Simulation summary

RbCdBr3 (rubidium cadmium bromide) [Pnma], (001) slab, top layer Br, then Rb, from the bulk band edges
functional: HSE06
VBM depth below vacuum: 6.91 eV

GeO8Y4 [Pnma], (010) slab, top layer a half layer of O, then a half layer of Y, a half layer of Y, a half layer of O and O, from the bulk band edges
functional: r2SCAN
VBM depth below vacuum: 4.98 eV

cubic perovskite strontium manganite, (110) slab, top layer a half layer of O, then SrMnO, from the bulk band edges
functional: r²SCAN+U
electron affinity (EA): 5.69 eV

titanium dioxide(B), (010) slab, top layer TiO2, then TiO2, from the bulk band edges
functional: HSE06
VBM depth below vacuum: 8.33 eV
experimental value: TiO2 (anatase, I41/amd): ionisation energy 7.3 eV (valence band maximum relative to vacuum)

O4VZr [C2/m], (010) slab, top layer O4VZr, then O4VZr, from the bulk band edges
functional: HSE06
electron affinity (EA): 3.50 eV

Cu3Si (tricopper silicide) [Pm-3m], neutral V_Cu, Cu-rich
functional: r2SCAN
E_f: 0.76 eV

Ag2TiF6 (silver hexafluorotitanate) [P4_2/mnm], Ga_Ti
functional: r²SCAN with HSE06 band edges
remark: further charges may be stable
unpaired electron number in the q = 0 state: 1
unpaired electron number in the q = -1 state: 0.00

GeLaPt [I4_1md], (112) slab, top layer Pt, then La
functional: r2SCAN
WF: 3.57 eV

Sr3Ga4 [Immm], (011) surface, ending in Sr over Sr and Ga
functional: r2SCAN
WF: 2.46 eV

ordered BeTe0.75Se0.25 [P-4m2], V_Te, site 2f at 0.5 0.5 0.26
functional: r²SCAN with HSE06 band edges
remark: further charges may be stable
(+2/+1) double donor level above the valence band: 1.23 eV
(+2/+1) double donor level below the conduction band: 1.40 eV
(+1/0) donor level above the valence band: 1.36 eV
(+1/0) donor level below the conduction band: 1.26 eV

hexagonal antiperovskite Ba3LiN, (10-11) slab, top layer 2 Ba, then N and, on the other side, top layer Li, then Ba
functional: r²SCAN+rVV10
average surface energy: 0.39 J m-2
tensile surface stress averaged over both faces and all in-plane directions: 0.3 N/m

S4Sc2Sr [Pnma], N_S, site 4c at 0.09 0.25 0.57, in the growth that favours it most
functional: r²SCAN with HSE06 band edges
remark: further charges may be stable
ΔE_f(q = +2) with the Fermi energy at the VBM: 1.72 eV
ΔE_f(q = +1) with the Fermi energy at the VBM: 2.12 eV
ΔE_f(q = -1) with the Fermi energy at the VBM: 2.84 eV

GaP3Sr3 [Cmce], (201) slab, top layer Sr, then P, P, Sr and Ga, from the bulk band edges
functional: HSE06
electron affinity (EA): 2.77 eV

tetragonal Ba2Cu3O6Y [P4/mmm], (102) slab, top layer O (out of CuO2), then Y, from the bulk band edges
functional: r2SCAN
electron affinity (EA): 4.25 eV

Al2O6W [P-31m], (11-20) slab, top layer 3 O, then Al2W, from the bulk band edges
functional: r2SCAN
VBM depth below vacuum: 8.05 eV

La2MgNiO6 [R-3], V_Ni
functional: r²SCAN with HSE06 band edges
remark: further charges may be stable
(+2/+1) double donor level above the valence band: 0.83 eV
(+2/+1) double donor level below the conduction band: 1.85 eV
(+1/0) donor level above the valence band: 0.88 eV
(+1/0) donor level below the conduction band: 1.80 eV
(0/-2) transition level above the valence band: 1.36 eV
(0/-2) transition level below the conduction band: 1.31 eV